Computed values

compound & system & functional & result \\
\hline
the first transition state in the aqueous cleavage of the Mo-O bond of MoO2(OH)-OMoO2OH (a cluster model of MoO3) by F⁻ & 4 further explicit waters, etchant at 1 mol/L, a path on which the metal first binds the new group; at this point: Mo-F forms and H transfer & B3LYP-D4/C-PCM & Mo–O distance to the leaving group 1.864 Å; magnitude of the imaginary frequency ν‡ 94 cm-1; length of the partially formed Mo-F bond 2.914 Å; angle between the forming bond and the leaving-group bond 73 ° \\
the first transition state in the aqueous cleavage of the Mo-O bond of MoO2(OH)-OMoO2OH (a cluster model of MoO3) by HF & 2 further explicit waters, etchant at 1 mol/L, a path on which the metal first binds the new group; at this point: Mo-F forms and H transfer & B3LYP-D4/C-PCM & Mo–O distance to the leaving group 1.870 Å; magnitude of the imaginary frequency ν‡ 56 cm-1; length of the partially formed Mo-F bond 2.760 Å; angle between the forming bond and the leaving-group bond 77 ° \\
second transition state for Mo–O bond breaking in MoO3 wet etching by aqueous F⁻ (cluster model MoO2(OH)-OMoO2OH) & 3 further explicit waters, etchant at 1 mol/L, a path on which the metal first binds the new group; at this point: Mo-O breaks and H transfer & B3LYP-D4/C-PCM & Mo–O distance to the leaving group 2.878 Å; magnitude of the imaginary frequency ν‡ 620 cm-1 \\